DFT results

Task: estimate the r2SCAN result for the titanium silicide Ti5Si3 (space group P63/mcm) (remark: −3.35 eV and −4.97 eV on other faces).
Answer: adsorption energy of CO by r2SCAN -3.517 eV

Q: What does a hydrogen-like model (on r2SCAN's band mass) give for a Se interstitial (Se_i) in ordered Sn0.75Ge0.25O2 (space group Immm) (remark: a hydrogen-like estimate)?
A: The defect's donor level, below the conduction-band bottom is 0.02 eV.